1. La2AgIr3Ge4 [C222]: r2SCAN meta-GGA DOS near E<sub>F</sub> (about ±0.4 eV) 0.551 states/eV per atom
2. iridium copper oxide (Ir<sub>4</sub>Cu<sub>3</sub>O<sub>12</sub>) [Im-3], substitutional rhodium on the iridium site, substituted fraction x = 1/8: r2SCAN-L DOS near E<sub>F</sub> (about ±0.4 eV) 0.747 states/eV per atom, largest local spin magnetic moment μ<sub>spin</sub> 0.021 μB
3. Ge4SiC [I-4m2], neutral Si interstitial, 30-atom cell: HSE06 hybrid DFT DOS near E<sub>F</sub> (about ±0.4 eV) 0.015 states/eV per atom
4. YLuZr2Co2Ni2Al2 [Pmm2]: BEEF-vdW DOS near E<sub>F</sub> (about ±0.4 eV) 0.934 states/eV per atom
5. Sn<sub>2</sub>Pt<sub>3</sub>S<sub>3</sub>Se<sub>7</sub> [P3m1]: HSE12s DOS near E<sub>F</sub> (about ±0.4 eV) 0.069 states/eV per atom
6. alpha-iron disilicide, substitutional arsenic on the silicon site, substituted fraction x = 1/16: DFT-LDA DOS near E<sub>F</sub> (about ±0.4 eV) 0.490 states/eV per atom, largest local spin magnetic moment μ<sub>spin</sub> 0.001 μB
7. BaMgAg<sub>2</sub>In<sub>2</sub> intermetallic [P-3m1]: DFT-LDA DOS near E<sub>F</sub> (about ±0.4 eV) 0.483 states/eV per atom
8. Zr<sub>2</sub>PtGa<sub>3</sub> intermetallic [P6<sub>3</sub>/mmc], neutral gallium-on-platinum antisite defect, 36-atom host supercell: DFT (PBEsol) DOS near E<sub>F</sub> (about ±0.4 eV) 0.696 states/eV per atom
9. Hf<sub>4</sub>SnAsN<sub>2</sub> [P-6m2]: r2SCAN meta-GGA (remark: doubtful) DOS near E<sub>F</sub> (about ±0.4 eV) 0.358 states/eV per atom
10. barium niobium oxide (BaNb<sub>4</sub>O<sub>6</sub>) [Cmmm]: DFT (PBEsol) DOS near E<sub>F</sub> (about ±0.4 eV) 0.271 states/eV per atom
11. Pd<sub>7</sub>InSb<sub>2</sub>As<sub>2</sub> [C2/m]: r2SCAN+D3(BJ)-ATM DOS near E<sub>F</sub> (about ±0.4 eV) 0.328 states/eV per atom
12. titanium cobalt nickel silicide (TiCoNi<sub>2</sub>Si<sub>2</sub>) [P2<sub>1</sub>/m], neutral nickel vacancy (4-fold site), 24-atom host supercell: DFT-LDA DOS near E<sub>F</sub> (about ±0.4 eV) 0.702 states/eV per atom
13. Rh<sub>2</sub>CuAl<sub>8</sub> intermetallic [C2/m], substitutional silicon on the aluminum site (13-fold site), substituted fraction x = 1/24: HISS DOS near E<sub>F</sub> (about ±0.4 eV) 0.204 states/eV per atom
14. Zr3AgZn2 [P4/mmm], neutral Ag-on-Zr antisite (13-fold site), 24-atom cell: DFT (PBEsol) DOS near E<sub>F</sub> (about ±0.4 eV) 0.775 states/eV per atom
15. In2SnGeTe4 [P2/m], Si substituting for Ge, 1 in 4: r2SCAN meta-GGA DOS near E<sub>F</sub> (about ±0.4 eV) 0.388 states/eV per atom
16. Cu<sub>14</sub>InGa intermetallic [P4/mmm], neutral indium-on-copper antisite defect (site 1 of 5), 32-atom host supercell: r2SCAN meta-GGA DOS near E<sub>F</sub> (about ±0.4 eV) 0.282 states/eV per atom
17. BaZn<sub>3</sub>Ga<sub>4</sub> intermetallic [P4/mmm], substitutional germanium on the gallium site, substituted fraction x = 1/16: DFT-LDA DOS near E<sub>F</sub> (about ±0.4 eV) 0.359 states/eV per atom
18. dihafnium sulfide (Hf<sub>2</sub>S) [P6<sub>3</sub>/mmc], substitutional carbon on the sulfur site, substituted fraction x = 1/8: r2SCAN meta-GGA DOS near E<sub>F</sub> (about ±0.4 eV) 0.319 states/eV per atom
19. Au2Zn2Al [P2/c], neutral Zn vacancy (12-fold site), 30-atom cell: BEEF-vdW DOS near E<sub>F</sub> (about ±0.4 eV) 0.330 states/eV per atom
20. titanium(III) oxide (Ti<sub>2</sub>O<sub>3</sub>) [Pbcn]: WC DOS near E<sub>F</sub> (about ±0.4 eV) 0.647 states/eV per atom
21. HfCu<sub>4</sub>Zn intermetallic [F-43m], neutral hafnium-on-copper antisite defect, 24-atom host supercell: r2SCAN meta-GGA DOS near E<sub>F</sub> (about ±0.4 eV) 0.415 states/eV per atom
22. SrMg<sub>6</sub>Ag<sub>2</sub> intermetallic [P4/mmm]: r2SCAN meta-GGA DOS near E<sub>F</sub> (about ±0.4 eV) 0.400 states/eV per atom
23. Ca<sub>3</sub>Ga<sub>4</sub>Al<sub>2</sub> intermetallic [C2/m], neutral interstitial oxygen, 27-atom host supercell: HSE06 hybrid DFT DOS near E<sub>F</sub> (about ±0.4 eV) 0.232 states/eV per atom
24. LaCoGa<sub>6</sub> intermetallic [P4/mmm]: r2SCAN meta-GGA DOS near E<sub>F</sub> (about ±0.4 eV) 0.396 states/eV per atom
25. scandium nitride (Sc<sub>5</sub>N<sub>4</sub>) [R-3m], neutral nitrogen vacancy (site 1 of 2), 36-atom host supercell: r2SCAN meta-GGA DOS near E<sub>F</sub> (about ±0.4 eV) 0.371 states/eV per atom
26. Ta<sub>3</sub>Ir<sub>2</sub>PdGaAl<sub>2</sub> [Amm2]: MN15-L DOS near E<sub>F</sub> (about ±0.4 eV) 0.466 states/eV per atom
27. CaNb<sub>2</sub>Ir<sub>2</sub> intermetallic [I4/mmm], neutral calcium-on-iridium antisite defect, 25-atom host supercell: mBEEF DOS near E<sub>F</sub> (about ±0.4 eV) 0.665 states/eV per atom
28. W3P2N [R32]: DFT (PBEsol) DOS near E<sub>F</sub> (about ±0.4 eV) 0.543 states/eV per atom, G<sub>H</sub> 98.47 GPa, VRH-averaged elastic modulus E 264.8 GPa, ω<sub>max</sub>(Γ) of the simulation cell 440.7 cm⁻¹, E<sub>mix</sub> (ref. WN and WP, both P-6m2) 230.7 meV atom⁻¹, Poisson's ratio (Voigt–Reuss–Hill average) 0.345
29. La<sub>6</sub>SbBi<sub>5</sub> [C2/m]: r2SCAN meta-GGA DOS near E<sub>F</sub> (about ±0.4 eV) 0.130 states/eV per atom
30. Ba2Mg2Ga [C2/c]: HSE06 hybrid DFT DOS near E<sub>F</sub> (about ±0.4 eV) 0.540 states/eV per atom
31. TaW<sub>3</sub>S<sub>4</sub>Se<sub>4</sub> [Imm2], neutral native tantalum interstitial, 24-atom host supercell: r2SCAN+D3(BJ) DOS near E<sub>F</sub> (about ±0.4 eV) 0.268 states/eV per atom
32. barium calcium iridium oxide (Ba<sub>3</sub>CaIr<sub>2</sub>O<sub>9</sub>) [P-3m1], neutral interstitial nitrogen, 30-atom host supercell: DFT (PBEsol) DOS near E<sub>F</sub> (about ±0.4 eV) 0.467 states/eV per atom, degree of spin polarisation around E<sub>F</sub> -2.86 %, total magnetization of the cell 5.037 μB, largest local spin magnetic moment μ<sub>spin</sub> 0.776 μB